{"formula": "SrCo₂Ge₂", "sg": "I4/mmm", "xc": "r2SCAN meta-GGA", "volume [Å³/atom]": 17.9}